{"compound": "Ni₂AgIn", "space_group": "P3̄m1", "system": "Ge dopant on an In site (6-fold site), site fraction 1/9", "method": "PET-MAD-S 1.6 (machine-learned potential)", "substitutional energy [eV]": -0.2}
{"compound": "Ga5P4Sb", "space_group": "I-4", "system": "neutral Ga vacancy (next to 3 P and 1 Sb), 30-atom cell, from the pure elements", "method": "PBEsol+D3", "remark": "doubtful: it includes the strain energy of another functional's geometry", "formation enthalpy [eV]": 3.4}
{"compound": "WMo10", "space_group": "C2/m", "method": "SOGGA", "computed E_gap [eV]": 0.0}
{"compound": "SrAu₂Sn₂(010) slab", "space_group": "P2₁/m", "system": "thickness t = 4.6 Å", "method": "HSEsol", "mean density of states in a window of roughly ±0.2 eV centred on E_F [states/eV per atom]": 0.361}